Computed values

free-standing HfO₂ slab (parent phase: monoclinic P21/c, orientation: (111), cation layers: 5), with 2 × (O replaced by NH) on each face per 49 Å² cell | one-shot HSE06 on r2SCAN+rVV10 orbitals and geometries (remark: not checked against measurements; sensitive to the arrangement of H; the k-mesh can miss a band edge) | mean ionization potential (IP) of the top and bottom surfaces: 6.74 eV | χ (mean of both faces): 1.26 eV | computed E_gap (counting any surface states): 5.47 eV
unsupported 8-cation-layer (011) slab cleaved from ferroelectric o-ZrO₂ (Pca21), polar axis c, at +1.5% biaxial strain, with 1 × (OH⁻ added on the positive face and H⁺ added on the negative face) per 39 Å² cell | one-shot HSE06 on r2SCAN+rVV10 orbitals and geometries (remark: this method missed its lab check; sensitive to the arrangement of H; the k-mesh can miss a band edge) | ionization energy (IE) from the bulk VBM at the face with positive polarization charge: 8.07 eV | bulk-referenced ionization potential of the negatively polarized surface: 6.68 eV
free-standing Hf₀.₅Zr₀.₅O₂ slab (parent phase: monoclinic P21/c, orientation: (1̄11), cation layers: 5), Hf and Zr in alternate planes, with 4 × (O added as a peroxide) on each face per 44 Å² cell | one-shot HSE06 on r2SCAN+rVV10 orbitals and geometries (remark: this method missed its lab check; the k-mesh can miss a band edge) | ionisation energy I from bulk Ev at the face with higher E_vac: 9.63 eV | ionization energy from the bulk VBM at the surface with the lower vacuum level: 9.58 eV